{"formula": "short-circuited Mo(110)/Hf0.5Zr0.5O2(001)/Mo(110) capacitor with a polar Pca2_1 film", "case": "single-domain ordered alloy film of 8 cation planes, atomically sharp contacts to bcc molybdenum strained to match it, P with respect to cubic fluorite, 1/2 additional oxygen per outermost cation at the upper contact, polarized toward the lower contact", "xc": "LDA on r²SCAN+rVV10 geometries", "remark": "not checked against measurements", "n-type Schottky barrier shift at the top interface with respect to the stoichiometric case [eV]": -0.19}
{"formula": "SrHg3", "sg": "P63/mmc, #194", "case": "r²SCAN geometry", "xc": "PBEsol + Boltzmann transport with a constant mean free path", "remark": "not checked against measurements", "three-axis-averaged transverse orbital Δρ/ρ(0) at Bℓ = 100 T nm (ℓ the mean free path) [%]": 5.2, "three-axis-averaged transverse orbital Δρ/ρ(0) at Bℓ = 1000 T nm (ℓ the mean free path) [%]": 87, "orbital contribution to the longitudinal magnetoresistance at Bλ = 100 T nm, averaged over x, y and z [%]": 2.9, "orbital contribution to the longitudinal magnetoresistance at Bλ = 1000 T nm, averaged over x, y and z [%]": 39}